compound  symmetry  case  functional  result
ZrSnS3Te  P3m1, trigonal  -  DFT-HSE06  density of states within about 0.2 eV of the Fermi level 0.104 states/eV per atom
AgCs2GaF6  P-3m1  on the lattice of AgTl2GaF6  DFT-PBEsol  static dielectric constant 7